Simulation summary

| Formula | Symmetry | System | Method | Remark | Result |
|---|---|---|---|---|---|
| InB3N4 | P3m1, #156 | - | SevenNet-l3i5 (machine-learned potential) | - | G_VRH 121.5 GPa; E_VRH 310.0 GPa; elastic stiffness coefficient c11 399.9 GPa; elastic stiffness coefficient c12 107.6 GPa; elastic stiffness coefficient c13 115.2 GPa; elastic stiffness coefficient c33 647.3 GPa |
| TlBr | - | nanosheet | PET-MAD-S 1.6 (machine-learned potential) | without LO-TO splitting | highest-frequency Γ mode without LO–TO splitting 116 cm⁻¹ |
| Ga4P3N | P-43m, #215 | - | SevenNet-l3i5 (machine-learned potential) | - | formation energy per atom -0.24 eV per atom |
| NiPt2TiSi4 | Pm, #6 | +0.75% uniaxial strain along [010] | MACE-MPA-0 (machine-learned potential) | - | E(ε) − E(0) 0.173 meV atom⁻¹; uniaxial stress (+ tensile, − compressive) 0.505 GPa |
| ReMoSe4 | P21/m | - | PBE | - | theoretical VBM–CBM gap 0.00 eV |
| Pb2SSe | P3m1, #156 | - | PET-OMAD-S (machine-learned potential) | - | formation energy per atom -0.41 eV per atom |
| AlSc4N5 | R-3m, #166 | -1.2% biaxial strain in the (0001) plane | PET-OMAD-S (machine-learned potential) | - | E(ε) − E(0) 4.837 meV atom⁻¹; avg. in-plane stress (+ = tension) -6.227 GPa |
| PtSn2S3Se3 | Cm, #8 | - | LDA | - | theoretical VBM–CBM gap 0.82 eV |